Calculated properties

According to DFT (r2SCAN), Sm2PdO4 (#64) has a ρ of 8.01 g/cm^3 and a formation energy ΔEcp relative to the most competing phases of 17 meV/atom.